r²SCAN+rVV10//rev-vdW-DF2 run on CHC(O)CC(CH)O(a) → CHC(O)CCO(a) + CH(a) on the iridium (100) surface (remark: not checked against measurements) finished: reaction energy E_rxn, non-interacting separate adsorbates = -0.24 eV
rev-vdW-DF2 run on cleavage of RuF₅* into RuF₄* + F* on a RuAl(100) slab terminated by Al and pre-covered by 5.6 CH₃ per nm², A = 1.07 nm² (remark: this method puts whole depositions too far uphill; the layer rearranges into a higher form than its reference, and a lower one may exist) finished: reaction energy E_rxn, non-interacting separate adsorbates = -1.60 eV
rev-vdW-DF2 run on surface reaction TiF₄* + H* ⟶ TiF₃* + HF* on the Si/Ti-terminated Ti₅Si₃(0001) slab (remark: this method puts whole depositions too far uphill; the program warned about an electronic state) finished: reaction energy E_rxn, non-interacting separate adsorbates = 2.15 eV
RPBE//rev-vdW-DF2 run on surface step Rh(COD)* + O* → Rh(cyclo[CH₂CH₂CHCHCH₂CHCHCH])* + OH* on Rh(100), cod: 1,5-cyclooctadiene (remark: this method puts whole depositions too far uphill) finished: reaction energy E_rxn, non-interacting separate adsorbates = 0.50 eV
rev-vdW-DF2//r²SCAN+rVV10 run on Ge(111), with one F on each top Ge atom, etch step (*Ge)2GeF2 + HCl(g) → (*Ge)GeClF2 + *GeH (HCl breaking the Ge-Ge back bond; once the site has reacted with 1 F2), 1.25 nm² cell (remark: not checked against measurements; an adsorbed atom starts beneath the surface; other bonds change too) finished: reaction energy relative to the separated reactants = 0.06 eV
r²SCAN+rVV10//rev-vdW-DF2 run on reaction HCOOH* → HCO* + OH* on Ru(0001) precovered with 2.9 tmm per nm², 1.02 nm² cell, tmm: trimethylenemethane (remark: not checked against measurements; an adsorbed state may be short-lived) finished: reaction energy E_rxn, non-interacting separate adsorbates = -0.27 eV
RPBE//rev-vdW-DF2 run on surface step CH₃OH* + I* → CH₃O* + HI* on an Mo(110) slab carrying 5.3 preadsorbed I atoms per nm², A = 1.12 nm² (remark: not checked against measurements; the layer rearranges into a higher form than its reference, and a lower one may exist) finished: reaction energy E_rxn, non-interacting separate adsorbates = 0.84 eV
r²SCAN+rVV10//rev-vdW-DF2 run on reaction Al(N(CH3)2)(CH3)* → Al(N(CH3)2)* + CH3* on Al-terminated D023-ZrAl3(110) (remark: this method puts whole depositions too far uphill) finished: reaction energy E_rxn, non-interacting separate adsorbates = 0.68 eV